Computed values

RaCaScPO6 in #216
functional: PET-MAD-S 1.6 (machine-learned potential)
volume: 11.7 Å³ per atom

Cd4SnSiO8 in #10, under an applied pressure of 4.5 GPa
functional: r2SCAN
electron effective mass: 0.21 electron masses

gamma′-Co4N, under an applied pressure of 8 GPa
functional: LDA
magnetic moment: 1.19 μB per atom

PtCoNi in #156
functional: PBEsol
computed band gap: 0.00 eV

VRe2 in #227
functional: SCAN+rVV10
density of states within about 0.2 eV of the Fermi level: 0.731 states/eV per atom
spin polarisation near the Fermi level: -16.30 %
largest spin moment on one atom: 1.553 μB

bilayer nickelate La3Ni2O6, +1.2% (001) biaxial strain
functional: r2SCAN
density of states within about 0.4 eV of the Fermi level: 0.221 states/eV per atom
energy relative to the unstrained cell: 3.912 meV/atom
mean in-plane stress, positive in tension: 4.003 GPa

HgAsP in C2, -2.4% uniaxial strain along [010]
functional: PBEsol
longest distance from Hg to its first shell of neighbours: 3.157 Å
mean transverse strain: 0.441 %

Al2In4SbPAs4 in #8
functional: MACE-MPA-0 (machine-learned potential)
lowest optical phonon at the zone centre (negative if imaginary): 49.54 cm⁻¹

Pb2SeS in P4/mmm, +1.5% biaxial strain in the (001) plane
functional: PBEsol
energy relative to the unstrained cell: 5.332 meV/atom
mean in-plane stress, positive in tension: 2.063 GPa

Na2HgMnCl6 in #146, spin-polarized, FM
functional: HSE06
magnetic moment: 0.50 μB per atom

BaSrPbF6 in Imm2, -2% uniaxial strain along [100]
functional: r2SCAN
volume: 17.6 Å³ per atom

ZnAs2F12 in #2, under an applied pressure of 4.5 GPa
functional: r²SCAN+D3(BJ)
computed band gap: 5.32 eV